Relaxed structures from a DFT study of these cases:
- the etch step (*Si)GeCl3 + H(g) → *Si• + GeHCl3(g) (H• breaking the last Ge-Si back bond, from the Ge side; once the site has reacted with 2 Cl2) on Si0.5Ge0.5(100)-(2×1), with one Cl on each dimer atom
- the etch step H(g) → H (on the site's own Ge), with the surface's Ge-Si and Ge-Cl parted, and Si-Cl formed (the first reaction of H• near the Ge-Si back bond of (*Si)GeCl3; once the site has reacted with 2 Cl2) on Si0.5Ge0.5(100)-(2×1), with one Cl on each dimer atom

They can include metastable forms and reference structures, such as a clean host or a free molecule. Learned potentials proposed many of the starting structures, and made any amorphous part.

A slab (Cl12Ge28H17Si28, net moment 1 μB), relaxed in r2SCAN+rVV10 with the first 32 atoms held:
85
Lattice="11.0667 0 0 0 11.0667 0 0 0 30" pbc="T T F"
H 3.596 0.844 6.008
H 9.13 0.837 6.005
H 4.705 1.918 6.013
H 10.255 1.961 6.027
H 0.814 3.578 6.035
H 6.37 3.603 6.013
H 1.926 4.693 6.019
H 7.489 4.716 6.039
H 9.122 6.337 6.039
H 3.593 6.367 6
H 4.722 7.495 6.027
H 10.248 7.492 6.04
H 0.82 9.111 6.042
H 6.348 9.117 6.04
H 1.931 10.231 6.012
H 7.464 10.232 6.009
Ge 2.767 0 6.954
Ge 8.3 0 6.954
Si 0 2.767 6.954
Ge 5.533 2.767 6.954
Ge 2.767 5.533 6.954
Si 8.3 5.533 6.954
Si 0 8.3 6.954
Si 5.533 8.3 6.954
Si 1.383 1.383 8.337
Ge 6.917 1.383 8.337
Si 4.15 4.15 8.337
Ge 9.683 4.15 8.337
Si 1.383 6.917 8.337
Si 6.917 6.917 8.337
Ge 4.15 9.683 8.337
Ge 9.683 9.683 8.337
Si 2.737 2.805 9.661
Si 0.046 5.534 9.71
Ge 5.544 5.516 9.7
Ge 2.669 8.32 9.723
Si 8.273 8.308 9.686
Si 5.587 11.036 9.708
Ge 11.063 0.022 9.756
Ge 8.336 2.743 9.807
Ge 4.168 1.395 10.948
Ge 9.7 6.965 11.031
Si 1.355 4.115 11.1
Si 6.974 4.215 11.098
Ge 4.059 6.884 11.065
Si 1.34 9.71 11.148
Si 9.707 1.328 11.223
Ge 6.957 9.663 11.182
Si 2.812 0.023 12.323
Ge 5.601 2.761 12.358
Si 8.344 5.622 12.423
Si 5.417 8.259 12.391
Si 0.046 2.702 12.496
Ge 2.712 5.484 12.559
Ge 10.99 8.351 12.59
Ge 8.409 11.015 12.769
Si 6.721 6.825 13.68
Si 4.136 9.736 13.71
Si 1.552 1.366 13.772
Ge 9.666 4.126 13.772
Ge 4.223 4.08 13.86
Ge 6.877 1.414 13.973
Ge 1.334 6.946 13.974
Si 9.904 9.757 14.29
Si 5.042 0.372 15.046
Cl 7.008 8.427 15.008
Ge 3.407 2.177 15.086
Ge 7.746 3.382 15.135
Si 5.988 5.083 15.052
Ge 2.399 8.847 15.084
Si 10.935 5.51 15.185
Si 0.811 10.733 15.154
Cl 9.334 6.377 16.157
Cl 0.932 4.465 16.566
Ge 9.256 9.287 16.68
Cl 5.594 5.734 16.94
Cl 8.785 0.322 16.964
Cl 0.955 0.592 16.984
Cl 3.196 8.256 17.001
Cl 5.397 10.896 16.977
Cl 3.491 2.718 17.19
Cl 8.201 3.318 17.246
Cl 11.063 8.711 17.732
Cl 7.808 8.452 18.064
H 5.174 8.108 19.05

A slab (Cl9Ge27H16Si28), relaxed in r2SCAN+rVV10 with the first 32 atoms held:
80
Lattice="11.0667 0 0 0 11.0667 0 0 0 30" pbc="T T F"
H 3.596 0.844 6.008
H 9.13 0.837 6.005
H 4.705 1.918 6.013
H 10.255 1.961 6.027
H 0.814 3.578 6.035
H 6.37 3.603 6.013
H 1.926 4.693 6.019
H 7.489 4.716 6.039
H 9.122 6.337 6.039
H 3.593 6.367 6
H 4.722 7.495 6.027
H 10.248 7.492 6.04
H 0.82 9.111 6.042
H 6.348 9.117 6.04
H 1.931 10.231 6.012
H 7.464 10.232 6.009
Ge 2.767 0 6.954
Ge 8.3 0 6.954
Si 0 2.767 6.954
Ge 5.533 2.767 6.954
Ge 2.767 5.533 6.954
Si 8.3 5.533 6.954
Si 0 8.3 6.954
Si 5.533 8.3 6.954
Si 1.383 1.383 8.337
Ge 6.917 1.383 8.337
Si 4.15 4.15 8.337
Ge 9.683 4.15 8.337
Si 1.383 6.917 8.337
Si 6.917 6.917 8.337
Ge 4.15 9.683 8.337
Ge 9.683 9.683 8.337
Ge 0.016 0.029 9.748
Si 2.728 2.804 9.674
Si 0.055 5.51 9.703
Ge 5.543 5.528 9.716
Ge 2.731 8.285 9.742
Si 8.259 8.302 9.679
Si 5.546 11.049 9.713
Ge 8.324 2.765 9.766
Ge 4.116 1.382 10.999
Ge 9.657 6.895 10.983
Si 9.756 1.441 11.147
Si 1.384 4.133 11.138
Si 6.946 4.177 11.08
Si 1.367 9.684 11.106
Ge 4.148 6.902 11.186
Ge 6.914 9.667 11.155
Ge 5.526 2.797 12.383
Si 8.305 5.554 12.398
Ge 10.989 8.297 12.431
Si 2.769 11.044 12.383
Ge 8.372 0.08 12.509
Si 0.062 2.751 12.561
Ge 2.742 5.493 12.628
Si 5.52 8.276 12.59
Ge 9.66 4.193 13.842
Si 6.852 6.749 13.766
Si 4.106 9.722 13.816
Si 9.778 9.789 13.843
Si 1.478 1.299 13.858
Ge 6.871 1.421 13.877
Ge 4.222 4.08 14.01
Ge 1.28 6.969 13.951
Si 5.128 0.339 15.059
Ge 7.776 3.309 15.134
Ge 2.25 8.886 15.114
Cl 8.369 8.888 15.108
Si 0.505 10.635 15.099
Ge 3.39 2.055 15.16
Si 6.066 5.08 15.161
Si 10.971 5.555 15.279
Cl 1.169 4.321 16.313
Cl 9.822 6.46 16.708
Cl 5.708 10.792 16.926
Cl 11.014 0.073 17.003
Cl 5.604 5.658 17.073
Cl 8.342 2.82 17.164
Cl 2.743 8.385 17.16
Cl 3.145 2.161 17.317

A slab (Cl9Ge27H16Si28, net moment 1 μB), relaxed in r2SCAN+rVV10 with the first 32 atoms held:
80
Lattice="11.0667 0 0 0 11.0667 0 0 0 30" pbc="T T F"
H 3.596 0.844 6.008
H 9.13 0.837 6.005
H 4.705 1.918 6.013
H 10.255 1.961 6.027
H 0.814 3.578 6.035
H 6.37 3.603 6.013
H 1.926 4.693 6.019
H 7.489 4.716 6.039
H 9.122 6.337 6.039
H 3.593 6.367 6
H 4.722 7.495 6.027
H 10.248 7.492 6.04
H 0.82 9.111 6.042
H 6.348 9.117 6.04
H 1.931 10.231 6.012
H 7.464 10.232 6.009
Ge 2.767 0 6.954
Ge 8.3 0 6.954
Si 0 2.767 6.954
Ge 5.533 2.767 6.954
Ge 2.767 5.533 6.954
Si 8.3 5.533 6.954
Si 0 8.3 6.954
Si 5.533 8.3 6.954
Si 1.383 1.383 8.337
Ge 6.917 1.383 8.337
Si 4.15 4.15 8.337
Ge 9.683 4.15 8.337
Si 1.383 6.917 8.337
Si 6.917 6.917 8.337
Ge 4.15 9.683 8.337
Ge 9.683 9.683 8.337
Ge 0.017 0.025 9.748
Si 2.729 2.804 9.672
Si 0.057 5.512 9.702
Ge 5.541 5.529 9.716
Si 8.259 8.302 9.677
Si 5.548 11.048 9.711
Ge 8.325 2.763 9.765
Ge 2.722 8.289 9.755
Ge 4.113 1.378 10.994
Ge 9.655 6.891 10.98
Si 9.757 1.438 11.141
Si 1.387 4.134 11.132
Si 6.939 4.168 11.077
Si 1.345 9.678 11.128
Ge 4.153 6.909 11.189
Ge 6.917 9.669 11.151
Ge 5.522 2.79 12.384
Si 8.308 5.543 12.385
Si 2.771 11.041 12.385
Ge 8.377 0.078 12.506
Si 0.071 2.745 12.549
Ge 10.95 8.289 12.466
Ge 2.743 5.496 12.623
Si 5.536 8.278 12.591
Ge 9.667 4.18 13.822
Si 6.9 6.774 13.766
Si 4.116 9.722 13.817
Si 1.504 1.321 13.855
Ge 6.875 1.418 13.875
Si 9.764 9.817 13.89
Ge 4.228 4.09 14.006
Ge 1.282 6.966 13.951
Si 5.123 0.351 15.061
Ge 7.784 3.308 15.124
Si 6.078 5.09 15.145
Ge 2.259 8.883 15.108
Si 0.535 10.658 15.093
Ge 3.401 2.084 15.16
Si 10.957 5.555 15.262
Cl 8.381 9.166 15.305
Cl 1.116 4.343 16.362
Cl 9.736 6.498 16.604
Cl 5.662 10.822 16.945
Cl 0.002 0.088 17.006
Cl 5.643 5.664 17.064
Cl 8.35 2.82 17.153
Cl 2.744 8.38 17.155
Cl 3.147 2.204 17.315

A slab (Cl9Ge27H16Si28, net moment 1 μB), relaxed in r2SCAN+rVV10 with the first 32 atoms held:
80
Lattice="11.0667 0 0 0 11.0667 0 0 0 30" pbc="T T F"
H 3.596 0.844 6.008
H 9.13 0.837 6.006
H 4.704 1.918 6.013
H 10.255 1.961 6.027
H 0.814 3.578 6.035
H 6.37 3.603 6.013
H 1.926 4.693 6.019
H 7.489 4.716 6.039
H 9.122 6.337 6.039
H 3.593 6.368 6
H 4.722 7.494 6.027
H 10.248 7.492 6.04
H 0.82 9.111 6.042
H 6.348 9.117 6.04
H 1.931 10.231 6.012
H 7.464 10.232 6.009
Ge 2.767 0 6.954
Ge 8.3 0 6.954
Si 0 2.767 6.954
Ge 5.533 2.767 6.954
Ge 2.767 5.533 6.954
Si 8.3 5.533 6.954
Si 0 8.3 6.954
Si 5.533 8.3 6.954
Si 1.383 1.383 8.337
Ge 6.917 1.383 8.337
Si 4.15 4.15 8.337
Ge 9.683 4.15 8.337
Si 1.383 6.917 8.337
Si 6.917 6.917 8.337
Ge 4.15 9.683 8.337
Ge 9.683 9.683 8.337
Si 2.726 2.802 9.673
Si 0.049 5.507 9.703
Ge 5.551 5.518 9.709
Ge 2.728 8.287 9.722
Si 8.26 8.301 9.678
Si 5.547 11.046 9.711
Ge 0.005 0.036 9.755
Ge 8.324 2.772 9.798
Ge 4.117 1.381 10.993
Ge 9.666 6.906 10.983
Si 1.361 4.111 11.133
Si 6.952 4.211 11.124
Ge 4.119 6.878 11.136
Si 1.386 9.692 11.08
Si 9.729 1.409 11.193
Ge 6.904 9.653 11.153
Ge 5.543 2.775 12.38
Ge 11.037 8.297 12.399
Si 2.759 11.059 12.387
Si 8.313 5.628 12.456
Si 5.452 8.263 12.523
Si 0.038 2.748 12.585
Ge 2.742 5.463 12.591
Ge 8.37 11.064 12.575
Si 6.795 6.85 13.834
Si 4.101 9.723 13.802
Si 1.459 1.294 13.881
Ge 6.88 1.403 13.89
Ge 9.655 4.225 13.876
Ge 1.325 6.957 13.906
Si 9.835 9.703 13.856
Ge 4.195 4.037 13.977
Si 5.116 0.341 15.061
Ge 7.766 3.309 15.142
Si 6.006 5.043 15.135
Ge 2.263 8.868 15.096
Si 0.505 10.601 15.104
Ge 3.372 2.051 15.159
Cl 7.461 8.256 15.233
Si 11.006 5.607 15.27
Cl 1.142 4.355 16.352
Cl 9.961 6.71 16.637
Cl 5.677 10.843 16.95
Cl 11.051 0.041 17.023
Cl 5.581 5.619 17.051
Cl 2.788 8.344 17.129
Cl 8.324 2.867 17.185
Cl 3.154 2.212 17.315

A slab (Cl12Ge28H17Si28, net moment 1 μB), relaxed in r2SCAN+rVV10 with the first 32 atoms held:
85
Lattice="11.0667 0 0 0 11.0667 0 0 0 25" pbc="T T F"
H 3.596 0.844 6.008
H 9.13 0.837 6.005
H 4.705 1.918 6.013
H 10.255 1.961 6.027
H 0.814 3.578 6.035
H 6.37 3.603 6.013
H 1.926 4.693 6.019
H 7.489 4.716 6.039
H 9.122 6.337 6.039
H 3.593 6.367 6
H 4.722 7.495 6.027
H 10.248 7.492 6.04
H 0.82 9.111 6.042
H 6.348 9.117 6.04
H 1.931 10.231 6.012
H 7.464 10.232 6.009
Ge 2.767 0 6.954
Ge 8.3 0 6.954
Si 0 2.767 6.954
Ge 5.533 2.767 6.954
Ge 2.767 5.533 6.954
Si 8.3 5.533 6.954
Si 0 8.3 6.954
Si 5.533 8.3 6.954
Si 1.383 1.383 8.337
Ge 6.917 1.383 8.337
Si 4.15 4.15 8.337
Ge 9.683 4.15 8.337
Si 1.383 6.917 8.337
Si 6.917 6.917 8.337
Ge 4.15 9.683 8.337
Ge 9.683 9.683 8.337
Si 2.722 2.798 9.665
Si 0.046 5.513 9.694
Ge 5.543 5.524 9.691
Ge 2.712 8.303 9.723
Si 8.263 8.316 9.685
Si 5.589 11.043 9.726
Ge 11.062 0.046 9.772
Ge 8.355 2.701 9.793
Ge 4.13 1.373 10.963
Si 6.955 4.151 11.016
Ge 9.669 6.927 10.981
Si 1.326 4.098 11.112
Ge 4.118 6.912 11.117
Si 1.373 9.718 11.101
Ge 6.995 9.701 11.226
Si 9.737 1.369 11.297
Ge 5.531 2.806 12.313
Si 8.286 5.541 12.315
Si 2.782 0.013 12.369
Ge 10.987 8.363 12.422
Ge 2.677 5.503 12.5
Si 5.477 8.322 12.471
Si 0.014 2.773 12.63
Ge 8.449 0.001 12.869
Si 6.817 6.813 13.61
Ge 4.161 4.118 13.829
Si 4.129 9.732 13.771
Si 1.485 1.303 13.857
Ge 6.817 1.516 13.924
Ge 9.554 4.258 13.895
Ge 1.252 6.945 13.871
Cl 8.139 8.013 14.681
Si 5.033 0.417 15.02
Si 5.879 5.212 15.022
Ge 3.385 2.189 15.082
Ge 2.377 8.715 15.051
Ge 7.573 3.495 15.177
Si 9.578 10.586 15.153
Si 10.972 5.587 15.277
Si 0.874 10.577 15.283
Cl 9.787 1.519 15.827
Cl 1.119 4.239 16.223
Cl 10.109 6.607 16.812
Cl 5.36 5.914 16.855
Cl 5.408 10.923 16.95
Cl 1.51 0.227 17.113
Cl 2.845 8.097 17.064
Cl 3.623 2.759 17.177
Cl 7.781 3.387 17.34
Ge 8.655 10.033 17.42
Cl 7.319 8.416 17.868
H 8.086 0.249 18.012
Cl 10.351 9.499 18.633

A slab (Cl12Ge28H17Si28, net moment 1 μB), relaxed in r2SCAN+rVV10 with the first 32 atoms held:
85
Lattice="11.0667 0 0 0 11.0667 0 0 0 25" pbc="T T F"
H 3.596 0.844 6.008
H 9.13 0.837 6.005
H 4.705 1.918 6.013
H 10.255 1.961 6.027
H 0.814 3.578 6.035
H 6.37 3.603 6.013
H 1.926 4.693 6.019
H 7.489 4.716 6.039
H 9.122 6.337 6.039
H 3.593 6.367 6
H 4.722 7.495 6.027
H 10.248 7.492 6.04
H 0.82 9.111 6.042
H 6.348 9.117 6.04
H 1.931 10.231 6.012
H 7.464 10.232 6.009
Ge 2.767 0 6.954
Ge 8.3 0 6.954
Si 0 2.767 6.954
Ge 5.533 2.767 6.954
Ge 2.767 5.533 6.954
Si 8.3 5.533 6.954
Si 0 8.3 6.954
Si 5.533 8.3 6.954
Si 1.383 1.383 8.337
Ge 6.917 1.383 8.337
Si 4.15 4.15 8.337
Ge 9.683 4.15 8.337
Si 1.383 6.917 8.337
Si 6.917 6.917 8.337
Ge 4.15 9.683 8.337
Ge 9.683 9.683 8.337
Si 2.737 2.805 9.66
Si 0.046 5.534 9.71
Ge 5.544 5.516 9.7
Ge 2.669 8.32 9.723
Si 8.274 8.307 9.686
Si 5.586 11.036 9.709
Ge 11.063 0.021 9.756
Ge 8.335 2.744 9.808
Ge 4.168 1.396 10.949
Ge 9.7 6.965 11.031
Si 1.356 4.114 11.1
Si 6.974 4.217 11.1
Ge 4.059 6.885 11.065
Si 1.34 9.71 11.148
Si 9.705 1.327 11.222
Ge 6.956 9.663 11.182
Si 2.81 0.024 12.323
Ge 5.602 2.762 12.359
Si 8.345 5.624 12.425
Si 5.417 8.261 12.392
Si 0.047 2.698 12.493
Ge 2.713 5.484 12.558
Ge 10.99 8.351 12.59
Ge 8.407 11.015 12.769
Si 6.721 6.829 13.686
Si 4.136 9.738 13.71
Si 1.548 1.363 13.774
Ge 9.669 4.122 13.769
Ge 4.224 4.082 13.86
Ge 6.876 1.414 13.974
Ge 1.335 6.946 13.973
Si 9.901 9.755 14.289
Si 5.038 0.378 15.047
Cl 6.986 8.436 15.017
Ge 3.402 2.182 15.084
Ge 7.749 3.381 15.131
Si 5.99 5.082 15.053
Ge 2.401 8.846 15.086
Si 10.93 5.514 15.182
Si 0.809 10.729 15.158
Cl 9.303 6.394 16.1
Cl 0.898 4.496 16.601
Ge 9.246 9.279 16.676
Cl 5.601 5.723 16.945
Cl 8.786 0.316 16.97
Cl 0.95 0.583 16.99
Cl 3.203 8.251 16.997
Cl 5.392 10.909 16.98
Cl 3.47 2.729 17.185
Cl 8.219 3.321 17.24
Cl 11.063 8.683 17.705
Cl 7.812 8.445 18.071
H 9.522 5.596 18.976
